DFT results

formula & space group & case & method & remark & result & lab value \\
\hline
Y$_{2}$ZnGa$_{3}$ & P3m1 & $\mathrm{v_{Ga}}^{0}$ (site 1 of 3), 24 atoms/cell & DFT-HSE06 & - & density of states within about 0.4 eV of the Fermi level 0.387 states/eV per atom & - \\
A15 triniobium aluminide & - & $\mathrm{Be_{Al}}$, substituted fraction x = 1/8 & MS1 & - & density of states within about 0.4 eV of the Fermi level 1.199 states/eV per atom & - \\
BaSr$_{3}$Pd & Pm$\bar{3}$m & $\mathrm{Ag_{Pd}}$, doped with 12.5% silver & AM05 & - & density of states within about 0.4 eV of the Fermi level 0.893 states/eV per atom & - \\
MgLaCu$_{2}$Ga$_{2}$ & C2/m & $\mathrm{v_{La}}^{0}$, 24 atoms/cell & DFT-PBEsol & doubtful: it relaxed to a cell whose proportions differ from the given one's by over 8% & density of states within about 0.4 eV of the Fermi level 0.527 states/eV per atom & - \\
Hf2Cr3Si & P63/mmc & La substituting for Hf, 1 in 12 & HSE12s & - & density of states within about 0.4 eV of the Fermi level 0.617 states/eV per atom & - \\
Fe15GaGe4 & P4/mmm & Si substituting for Ge (site 2 of 2), 25% Si & DFT-PBEsol & - & density of states within about 0.4 eV of the Fermi level 0.831 states/eV per atom; spin polarisation near the Fermi level -50.02 %; net spin moment of the cell 31.82 μB; largest spin moment on one atom 2.292 μB & - \\
MnGaGe & P4/nmm & - & DFT-PBEsol & - & density of states within about 0.4 eV of the Fermi level 0.590 states/eV per atom; spin polarisation near the Fermi level -39.10 %; largest spin moment on one atom 1.787 μB & ordered moment 1.66 μB (Cu2Sb type, for Mn, M(I) site) \\
Ti$_{2}$VGe$_{2}$ & P4/mbm & - & DFT-r2SCAN & - & density of states within about 0.4 eV of the Fermi level 0.598 states/eV per atom & - \\
Ni$_{2}$PtI$_{9}$ & P3 & - & DFT-PBEsol & - & density of states within about 0.4 eV of the Fermi level 0.931 states/eV per atom; spin polarisation near the Fermi level -8.08 %; largest spin moment on one atom 0.635 μB & - \\
Mo4Rh8Co3Ni & Cm & - & DFT-HSE06 & - & density of states within about 0.4 eV of the Fermi level 0.455 states/eV per atom; spin polarisation near the Fermi level 14.74 %; largest spin moment on one atom 2.205 μB & - \\
TaNb6MoC4 & P3m1 & neutral Nb-on-Mo antisite, 48-atom cell & SOGGA & - & density of states within about 0.4 eV of the Fermi level 0.462 states/eV per atom & - \\
WCo$_{3}$ & I4/mmm & $\mathrm{Ru_{Co}}$ (site 3 of 3), substituted fraction x = 1/24 & DFT-PBEsol & - & density of states within about 0.4 eV of the Fermi level 1.011 states/eV per atom; largest spin moment on one atom 0.000 μB; spin polarisation near the Fermi level -0.82 % & - \\
Zr$_{3}$Mo$_{3}$N$_{4}$ & R32 & $\mathrm{H_{i}}^{0}$, 40 atoms/cell & DFT-PBEsol & - & density of states within about 0.4 eV of the Fermi level 0.505 states/eV per atom & - \\
FeCo$_{2}$Ni & R3m & $\mathrm{Ga_{Ni}}$, doped with 25% gallium & DFT-r2SCAN & - & density of states within about 0.4 eV of the Fermi level 0.750 states/eV per atom; spin polarisation near the Fermi level -60.16 %; net spin moment of the cell 26.43 μB; largest spin moment on one atom 2.778 μB & - \\
Mg$_{3}$Y$_{3}$PdAuCu & P3 & - & DFT (LDA) & - & density of states within about 0.4 eV of the Fermi level 0.774 states/eV per atom & - \\
Rh$_{4}$Sn$_{3}$Sb & Pm & $\mathrm{v_{Sb}}^{0}$, 32 atoms/cell & r2SCAN+SOC & - & density of states within about 0.4 eV of the Fermi level 0.442 states/eV per atom & - \\